CsTi5O8 (space group P1, triclinic) | r²SCAN | magnetic moment per atom 0.0 μB per atom
Zr9Si7O32 (space group I-42m) | r²SCAN | magnetic moment per atom 0.0 μB per atom
Lu7GeNb7WO32 (space group P2, monoclinic) | r²SCAN | magnetic moment per atom 0.0 μB per atom
K3Mg3H2F7 (space group P4/mmm, tetragonal) | HSE | magnetic moment per atom 0.0 μB per atom
Hf4TlGaPbN2 (space group P3m1, trigonal) | r²SCAN | magnetic moment per atom 0.0 μB per atom
Cu2CdSiS4 (space group I-42m) | HSE | magnetic moment per atom 0.0 μB per atom
Y3Cu5 (space group Pnma, orthorhombic) | r²SCAN | magnetic moment per atom 0.0 μB per atom
Ga8BiAs7 (space group F-43m, cubic) | r2SCAN+rVV10 | magnetic moment per atom 0.0 μB per atom